{"formula": "HfN electrode on a bilayer dielectric of 2.2-nm-thick HfO2 and 0.7-nm-thick SiO2 with 3 nitrogen atom(s) in the oxygen plane", "xc": "Our DFT code (r²SCAN)", "threshold voltage Vth [V]": -0.743, "log₁₀ of the leakage current density through the gate stack [A/cm²]": -0.584, "effective work function [eV]": 3.47}
{"formula": "H3CO–Si(μ-CH2)Si–NH2 dimer", "xc": "Quantum ESPRESSO (PBE, equivalent core)", "left-atom Si 2p core level shift [eV]": 1.17, "Si 2p XPS shift of the right-hand atom [eV]": 0.74}
{"formula": "Au2Bi", "sg": "Fd-3m", "xc": "r²SCAN+rVV10", "mass density [g/cm^3]": 15.77, "energy above the convex hull of competing phases [meV per atom]": 13, "crystal binding energy relative to isolated atoms [eV atom⁻¹]": 3.38, "density of states at the Fermi level [per eV per atom]": 0.21, "lab value": "density 15.891 g/cm³ (maldonite, X-ray density)"}
{"formula": "BiSb3Se6", "sg": "Pmc21", "case": "H_i center", "xc": "the study of a defect (r²SCAN+rVV10, against HSE06's band edges)", "defect formation enthalpy at mid-gap EF under the growth conditions most favourable to the defect [eV]": 0.98}
{"formula": "Cu/S co-doped ZnTe (Cu: 10^17.7 cm⁻³, S: 10^17.5 cm⁻³, growth temperature: 830 °C, anion share: 0.8)", "xc": "VASP (PBEsol)", "log10 p (cm^-3)": 18.85, "log10 of the number of compensating elementary charges per cm³": 12.29, "common logarithm of the solubility per cubic centimeter": 20.39, "supersaturation in energy terms [eV]": -0.664}
{"formula": "full-Heusler YPd2Sn(111) surface", "xc": "r²SCAN+rVV10", "E_vac − EF [eV]": 4.6}
{"formula": "L1_2 Pd3Ti at Ti richness 0.5", "xc": "Our DFT code (PBE, five facets)", "average E_surf [J/m^2]": 1.55, "averaged surface stress [N/m]": 1.06}
{"formula": "Ta8Nb2Hg4C5", "sg": "R-3m", "xc": "r²SCAN", "volume [Å^3/atom]": 16}
{"formula": "KHf4Os3Au2", "sg": "P4/mmm", "xc": "r²SCAN", "formation energy [eV atom⁻¹]": -0.6}
{"formula": "Al3GaSb4 with a thickness of 0.96 µm and a doping concentration of 1 × 10¹⁵ cm⁻³", "xc": "PBEsol", "formation energy with respect to the binary compounds [meV per atom]": 3.1}
{"formula": "SrYTe2", "sg": "R-3m", "xc": "PBE", "mass density [g/cm^3]": 5.45, "energy above the convex hull of competing phases [meV per atom]": 40, "crystal binding energy relative to isolated atoms [eV atom⁻¹]": 4.17, "density of states at the Fermi level [per eV per atom]": 0.47}
{"formula": "Cs2Zr11NbTe8", "sg": "Cmmm", "xc": "r²SCAN", "formation energy [eV atom⁻¹]": -0.9}
{"formula": "TlTmTe2", "sg": "R-3m", "xc": "r²SCAN+rVV10", "mass density [g/cm^3]": 7.86, "energy above the convex hull of competing phases [meV per atom]": -50, "lab value": "density 7.58 g/cm³ (α-NaFeO2 type, X-ray density)"}
{"formula": "RbSn2F5", "sg": "P21/m", "xc": "HSE06", "theoretical band-gap energy [eV]": 4.2}
{"formula": "ScGaSeS2", "sg": "P-3m1", "xc": "r²SCAN+rVV10", "volume [Å^3/atom]": 23}
{"formula": "OV⁰ defect with three cap-site Ge atoms in cubic SiC strained by (+0.8%, +0.8%, 0%)", "xc": "VASP (PBE, k-mesh)", "photon energy of the ZPL [eV]": 0.9675}